DFT results

optB88-vdW run on NbCuAl in I4mm, neutral Nb vacancy, 27-atom cell, from the pure elements (remark: doubtful: it includes the strain energy of another functional's geometry) finished: formation enthalpy = 1.98 eV
DFT (r2SCAN) run on Ba2SiGeTe6 in P1 finished: alloy formation enthalpy from the P-1 parent compounds BaSiTe3 and BaGeTe3 = 1.096 meV per atom
DFT-PBEsol run on La2Ir, thin (10-10)-oriented layer, ca. 11 Å thick, outermost lanthanum exchanged for lutetium finished: average distance from each atom to its closest neighbor = 2.712 Å, separation of the outermost nuclei along the surface normal = 8.675 Å, shortest interatomic distance between a substituted site and the remainder of the film = 2.639 Å
DFT-PBEsol run on (110) CoV surface in Pm-3m, 10.1 Å thick film finished: work function φ = 4.63 eV
MACE-MPA-0 (machine-learned potential) run on Ti5S4 in I4/m, nitrogen on the sulfur site (NS), substituted fraction x = 1/12 finished: ΔE_sub = 0.53 eV
HSE06+D3(BJ) run on In3Te4 in R-3m, zinc on the indium site (ZnIn) (site 1 of 2), substituted fraction x = 1/12 (remark: doubtful) finished: DOS near EF (about ±0.4 eV) = 0.180 states/eV per atom
HSEsol run on (010) Y2ScAlN4 surface in C2/m, 8.1 Å thick film finished: ionization potential = 3.61 eV
DFT (r2SCAN) run on (100) In2AlNP2 surface in Imm2, 9.4 Å thick film finished: γ_surf = 0.56 J/m^2
hybrid DFT (HSE06) run on SnHfSe3 in P-1, tantalum on the hafnium site (TaHf), substituted fraction x = 1/6 (remark: doubtful: it includes the strain energy of another functional's geometry) finished: ΔE_sub = 2.66 eV
DFT-PBEsol run on (101) Hf4CuZn surface in P4/mcc, 3.9 Å thick film finished: DOS near EF (about ±0.2 eV) = 1.395 states/eV per atom
MACE-MPA-0 (machine-learned potential) run on YSO in Cmce (remark: without LO-TO splitting) finished: highest optical phonon frequency at Γ = 513 cm-1
DFT-PBEsol run on scheelite-type CaMoO4 in I4_1/a, nitrogen on the oxygen site (NO), N doping level: 12.5% finished: net magnetic moment of the simulation cell (spin only) = 1 μ_B
DFT (r2SCAN) run on MgSc2Au4Al in R-3m, tin on the magnesium site (SnMg), substituted fraction x = 1/4 finished: unit-cell edge length a = 4.680 Å, lattice constant c = 22.89 Å, average distance from the impurity site to the 8 nearest atoms = 3.000 Å, change in average atomic volume = 0.731 %
DFT-PBEsol run on Pt7ZnCu in P312 finished: polycrystalline longitudinal elastic wave velocity vl = 4.410 km/s, isotropic aggregate VS = 2.110 km/s, Debye temperature from elastic constants = 289.8 K
DFT-PBEsol run on Ti2CrCo in P4/mmm, neutral titanium-on-cobalt antisite (TiCo), 32-atom simulation cell, with respect to the elemental phases finished: formation enthalpy = 1.40 eV
DFT (LDA) run on beta-TaNO in P21/c, (110) surface, 10.5 Å film (remark: doubtful: it includes the strain energy of another functional's geometry) finished: γ_surf = 2.18 J/m^2